elementary step HCOOH* → CHOH* + O* on Mo(321) precovered with 2.4 cyclopentadienyl groups per nm², 1.67 nm² surface supercell | harmonic transition-state theory on r²SCAN+rVV10//rev-vdW-DF2 (remark: the same calculation in rev-vdW-DF2 missed its lab check on clean surfaces' barriers; the layer has a lower arrangement that the search missed; any barrier to entering the layer is left out) | common logarithm of the reaction probability per surface collision from the gas phase at 300 °C, layer blocking not included 0.0
Ge(100)-(2×1), with one H on each dimer atom, gain peak (mostly the antisymmetric C-H stretch of CH3 bonded to N; the lower in wavenumber of 2 such) in the infrared difference spectrum (after less before, reacting groups only, field normal to the surface, 20 cm-1 line width) of the step Ge-H* + SiMe3(NMe2) → Ge-NMe2* + SiHMe3, 1.3 nm² cell | r²SCAN+rVV10 (remark: the product may have lower forms) | wave number (harmonic) 3054 cm-1
polar orthorhombic HfO2 (Pca2₁) with N on 3.12% of anion sites, charge-compensated by vacancies on 1.56% of O sites, (111) thin film, ε_biaxial = -2%, Hf32O61N2 supercell, coherent switching via Pbcm with oxygen passing through the cation layers | r²SCAN+rVV10 | volume per cation site at the transition state 32.07 Å³ | calculated bandgap energy (at the transition state) 3.19 eV
amorphous Ga2O3, Ga atom (bonded to 4 O; 1.55 Å from the defect) at an O vacancy (charge +2; the missing O was bonded to 3 Ga; nearest metals Ga at 1.6 Å, Ga at 2.0 Å, Ga at 2.1 Å, Ga at 3.6 Å and Ga at 3.6 Å) | LAK on r²SCAN geometries (remark: such values missed their lab check; a learned potential made the glass; includes a lasting rearrangement of the glass) | gallium-71 quadrupolar coupling C_Q -18.7 MHz